DFT results

compound; system; method; result
the reactant complex of the gas-phase ligand exchange RhCl3 + BH3 → RhHCl2 + BH2Cl; singlet; ωB97X-D3(BJ); "B-Cl bond distance (bond that forms during the reaction) 3.41 angstrom; Mayer bond order for the boron–chlorine bond established in the course of the reaction 0.00"
gaseous BCl(NEtMe)⁻; singlet, anion of: chloro(ethylmethylamido)boron; ωB97X-D3(BJ); "B–Cl interatomic distance 1.969 angstrom; B–N interatomic distance 1.439 angstrom; chlorine–boron–nitrogen angle 107 deg"